Computed values

hydrogenated amorphous silicon carbonitride (SiCN:H) with 39% H (modelled as Si36N22C28H54), reaction Si-N + H2S → Si-SH + H-N of one molecule with one Si-N bond, at one 1.71 Å bond picked for a low transition state, with the attacked Si bonded to 4 N, and the leaving N to 1 H and 2 Si at angles of 112° and 127° to the bond, in the product by r2SCAN+rVV10 (remark: the glass is a bond-switching model; the attacked bond doesn't fully break; the product is barely a minimum) → Si–N distance (attacked atom to leaving atom) 1.85 Å, distance between the attacked Si and the S of the molecule 2.54 Å, S(molecule)–H(transferred) distance 2.34 Å, distance between the leaving N and the transferred H 1.03 Å